DFT results

Task: estimate the MGGAC result for BaCuGe2 (No. 166) (remark: doubtful: the average over energy may be far from the value at the Fermi level itself, and can even change the other way).
Answer: density of states within about 0.2 eV of the Fermi level 0.297 states/eV per atom

Q: What does optB86b-vdW give for Sr2IrZn (R3m)?
A: The density of states within about 0.2 eV of the Fermi level is 0.741 states/eV per atom.

Task: estimate the DFT-HSE06 result for Co2Al2Si (No. 164).
Answer: density of states within about 0.2 eV of the Fermi level 0.425 states/eV per atom, shear modulus (Hill average) 104.0 GPa, Young's modulus (Hill average) 261.7 GPa, elastic constant C11 316.2 GPa, elastic constant C12 144.2 GPa and elastic constant C13 95.97 GPa

Task: estimate the DFT-PBEsol result for ScMoC2 (P63/mmc).
Answer: density of states within about 0.2 eV of the Fermi level 0.622 states/eV per atom, shear modulus (Hill average) 113.0 GPa, Young's modulus (Hill average) 295.9 GPa, elastic constant C11 450.0 GPa, elastic constant C12 127.6 GPa and elastic constant C13 188.4 GPa

Task: estimate the DFT-PBEsol result for La2Co3Ge (No. 166).
Answer: density of states within about 0.2 eV of the Fermi level 0.737 states/eV per atom, shear modulus (Hill average) 24.35 GPa, Young's modulus (Hill average) 68.43 GPa, elastic constant C11 188.5 GPa, elastic constant C12 65.50 GPa and elastic constant C13 94.30 GPa

Task: estimate the SCAN result for TaAu (No. 129).
Answer: density of states within about 0.2 eV of the Fermi level 0.974 states/eV per atom and mean Fermi velocity 3.015 10⁵ m/s

Q: What does DFT (LDA) give for ReFeCo (No. 156)?
A: The density of states within about 0.2 eV of the Fermi level is 1.522 states/eV per atom, the mean Fermi velocity is 2.774 10⁵ m/s, the spin polarisation near the Fermi level is -9.26 % and the largest spin moment on one atom is 1.418 μB.

Task: estimate the LDA (VWN) result for Sc4Ga2CN (No. 164).
Answer: density of states within about 0.2 eV of the Fermi level 0.516 states/eV per atom

Task: estimate the DFT-r2SCAN result for ordered GaP0.25As0.25Sb0.5 (No. 160) (at 6 GPa).
Answer: density of states within about 0.2 eV of the Fermi level 0.014 states/eV per atom

Q: What does MS-B86bl give for CaNiAuSi2 (No. 119)?
A: The density of states within about 0.2 eV of the Fermi level is 0.506 states/eV per atom.

Task: estimate the r2SCAN+rVV10 result for NbReSSe3 (No. 156) (remark: doubtful: the cells may be in different spin or electronic states, so their differences needn't come from the stated change).
Answer: density of states within about 0.2 eV of the Fermi level 0.530 states/eV per atom

Task: estimate the DFT-PBEsol result for In2GaNSb2 (No. 156) (-1.5% biaxial strain in the (11-20) plane).
Answer: density of states within about 0.2 eV of the Fermi level 0.224 states/eV per atom, Drude plasma energy (mean over directions) 2.091 eV, resistivity times mean free path, ρλ (mean over directions) 54.38 10⁻¹⁶ Ω m², energy relative to the unstrained cell 3.185 meV/atom and mean in-plane stress, positive in tension -1.418 GPa

Task: estimate the DFT-PBEsol result for V5RhZn2 (No. 115).
Answer: density of states within about 0.2 eV of the Fermi level 1.200 states/eV per atom, shear modulus (Hill average) 78.82 GPa, Young's modulus (Hill average) 208.6 GPa, elastic constant C11 331.5 GPa, elastic constant C12 126.0 GPa and elastic constant C13 121.6 GPa

Q: What does DFT-HSE06 give for PdInSb (P3m1)?
A: The density of states within about 0.2 eV of the Fermi level is 0.331 states/eV per atom and the mean Fermi velocity is 10.61 10⁵ m/s.

Task: estimate the LDA (VWN) result for W3Fe5 (P4/mmm) (at 3 GPa).
Answer: density of states within about 0.2 eV of the Fermi level 0.880 states/eV per atom, spin polarisation near the Fermi level 2.93 % and largest spin moment on one atom 1.967 μB

Q: What does DFT-PBEsol give for PtRhB2 (No. 119) (at 4.5 GPa)?
A: The density of states within about 0.2 eV of the Fermi level is 0.482 states/eV per atom and the mean Fermi velocity is 4.741 10⁵ m/s.

Task: estimate the r2SCAN+rVV10 result for 2H-NbSe2 (No. 194) (+3% biaxial strain in the (0001) plane).
Answer: density of states within about 0.2 eV of the Fermi level 1.030 states/eV per atom, energy relative to the unstrained cell 23.25 meV/atom and mean in-plane stress, positive in tension 5.186 GPa

Q: What does DFT (LDA) give for CaAl2Ga4 (No. 139)?
A: The density of states within about 0.2 eV of the Fermi level is 0.404 states/eV per atom.

Task: estimate the r2SCAN+SOC result for Nb2InB2 (No. 65).
Answer: density of states within about 0.2 eV of the Fermi level 0.608 states/eV per atom

Task: estimate the DFT-r2SCAN result for NbTi2RuN4 (No. 156).
Answer: density of states within about 0.2 eV of the Fermi level 0.536 states/eV per atom

Q: What does HISS give for Pt2Al (No. 225)?
A: The density of states within about 0.2 eV of the Fermi level is 0.249 states/eV per atom and the mean Fermi velocity is 11.63 10⁵ m/s.

Task: estimate the rVV10 result for Cu3Ge (No. 194).
Answer: density of states within about 0.2 eV of the Fermi level 0.264 states/eV per atom

Q: What does WC give for zinc-blende CoN?
A: The density of states within about 0.2 eV of the Fermi level is 0.721 states/eV per atom and the mean Fermi velocity is 4.972 10⁵ m/s.

Q: What does LDA (VWN) give for Pd5Pb (R32)?
A: The density of states within about 0.2 eV of the Fermi level is 0.717 states/eV per atom.

Q: What does DFT-PBEsol give for Zn2Cu (P4/nmm) (-3.6% biaxial strain in the (001) plane)?
A: The density of states within about 0.2 eV of the Fermi level is 0.216 states/eV per atom.

Q: What does DFT-PBEsol give for L12 Cu3Ag (No. 221)?
A: The density of states within about 0.2 eV of the Fermi level is 0.308 states/eV per atom, the shear modulus (Hill average) is 51.23 GPa, the Young's modulus (Hill average) is 138.1 GPa, the elastic constant C11 is 188.4 GPa, the elastic constant C12 is 133.6 GPa and the elastic constant C44 is 77.77 GPa.

Q: What does DFT-PBEsol give for LaPt2Cd2 (No. 139) (on the lattice of LaPt2Sn2)?
A: The density of states within about 0.2 eV of the Fermi level is 0.665 states/eV per atom, the Drude plasma energy (mean over directions) is 4.738 eV, the Drude plasma energy (in the basal plane) is 4.955 eV, the resistivity times mean free path, ρλ (mean over directions) is 12.41 10⁻¹⁶ Ω m², the resistivity times mean free path, ρλ (in the basal plane) is 11.30 10⁻¹⁶ Ω m² and the resistivity times mean free path, ρλ (along c) is 15.45 10⁻¹⁶ Ω m².

Task: estimate the AM05 result for MgSc2Pd3 (No. 123) (at 5 GPa) (remark: doubtful).
Answer: density of states within about 0.2 eV of the Fermi level 0.482 states/eV per atom

Task: estimate the DFT-HSE06 result for ZnZr3 (No. 59).
Answer: density of states within about 0.2 eV of the Fermi level 0.716 states/eV per atom

Q: What does r2SCAN+rVV10 give for Ti4TaCu3 (No. 123)?
A: The density of states within about 0.2 eV of the Fermi level is 1.244 states/eV per atom.

Task: estimate the vdW-DF3-opt2 result for YNi3Cu2 (No. 191) (-0.75% biaxial strain in the (0001) plane).
Answer: density of states within about 0.2 eV of the Fermi level 0.667 states/eV per atom, energy relative to the unstrained cell 1.753 meV/atom and mean in-plane stress, positive in tension -2.157 GPa

Task: estimate the r2SCAN+D3(BJ) result for Sn2TaSe4Te2 (No. 12).
Answer: density of states within about 0.2 eV of the Fermi level 0.314 states/eV per atom